Br₂Ni (space group R3̄m, no. 166), 2D form, 1-layer; HSE03; largest spin moment on one atom 1.581 μB
O₇Sc₂SiTi (space group Cm, no. 8); HSE03; computed smallest direct gap 5.732 eV
CSi₆Sn (space group P4̄2m, no. 111), In atom occupying a Si lattice site (next to 4 Si), 8.33% In-doped; DFT (PBE); lattice constant c 5.334 Å; mean distance from the doped site to its 4 nearest neighbours 2.558 Å; change in volume per atom 3.706 %
CaFe2P2 (space group I4/mmm), (101) surface, 3.6 Å film; vdW-DF (remark: doubtful); work function 4.55 eV
Li₂O₆TiW (space group R3, no. 146); DFT (PBEsol); computed widest gap near the Fermi level 2.864 eV; computed gap between filled and empty levels 2.864 eV
WC-type MoN(112̄0), thickness t = 4.3 Å; DFT (r2SCAN) (remark: doubtful: it includes the strain energy of another functional's geometry); surface energy 2.21 J/m²
HfMoN₂ (space group Pnnm, no. 58); DFT (PBEsol); volume 10.7 Å³ per atom
Bi₂Na₂O₃S (space group Imm2, no. 44); DFT (r2SCAN); hole mass (harmonic mean over directions) 1.181 m_e